Computed values

We ran PET-OMat-S (machine-learned potential) on Hf2ZrMo3N6 (hafnium zirconium molybdenum nitride) (P-62m) and found that its bulk modulus is 294 GPa.
When intermetallic Hf2CrIn (P4/mmm) is calculated with GGA-PBEsol, the bulk modulus is 129 GPa.
We ran MACE-MPA-0 (machine-learned potential) on intermetallic YTi2Ru3 (P4/mmm) and found that its bulk modulus is 164 GPa.
We ran r²SCAN on YScO3 (yttrium scandate) (Pmn21) (remark: doubtful) and found that its bulk modulus is 158 GPa.